DFT results

1. pristine Al(111), surface Al atom (bonded to 9 Al, and to Cu of the adsorbate; 0.1 Å below the adsorbate-free surface's top heavy atom; one of 3 alike) beside the adsorbed product of the step Cu(acac)2 → Cu(acac)* + acac*, surface coverage 0.91 nm⁻²: r²SCAN on r²SCAN+rVV10 geometries (remark: the product may have lower forms) Bader charge on Al in the ground state 0.28 e, Bader charge on core-ionised Al, counting the hole's positive charge -1.40 e, initial-state Al 2p3/2 CLS range over like atoms (max − min) 0.22 eV
2. clean α-Al₂O₃(1-102), surface Al atom (bonded to 5 O, and to O of the adsorbate; 0.2 Å below the adsorbate-free surface's top heavy atom; Al-O 1.78 to 2.03 Å, Al-adsorbate O 1.81 Å) beside reacted acetylacetone (enol) (split into C5H7O2 (on Al) and H (on O)), surface coverage 0.82 nm⁻²: r²SCAN on r²SCAN+rVV10 geometries (remark: other products may be lower) Bader charge on Al in the ground state 2.52 e, Bader charge on core-ionised Al, counting the hole's positive charge 2.99 e